Computed values

Task: estimate the ωB97M-V//ωB97X-D3(BJ) result for electron-impact ionization of GaH3(OH2)(g) with fragmentation (ion: GaH3⁺ as weakly associated fragments, neutral: H2O, outgoing electrons: 2) (remark: not checked against measurements).
Answer: reaction threshold energy from thermochemistry at 0 K 10.70 eV

Task: estimate the r2SCAN-D4/SMD//B3LYP-D4 result for the aqueous cleavage of the Si-N bond of Si(NHSiH3)(NH2)2-NH2 (a cluster model of silicon nitride) by H3PO4 (3 further explicit waters, etchant at 1 mol/L, associative path) (remark: this method missed its lab check; ωB97M-V's Si-N barriers are far below those from measured etch rates).
Answer: Gibbs free energy of activation ΔG‡ at 25 °C for the greatest climb from the reactants or any previously reached minimum 38.3 kJ/mol and common logarithm of the transition-state theory (TST) rate per bond per second in 1 molar etchant at 25 °C 6.1